| crystal | case | method | remark | Sr–As bond-stretching force constant k (3 closest As among the neighbours of Sr and of its original site) [eV/Å²] | Sr–As bond-stretching force constant (4th closest As atom among the neighbours of Sr and of its original site) [eV/Å²] |
|---|---|---|---|---|---|
| zinc-blende GaAs | substitutional Sr on the Ga site (Sr_Ga), charge -1, Sr relaxed off the site | DFT-r2SCAN | rough, as an atom is too loosely held to be harmonic | 5.0 | 5.0 |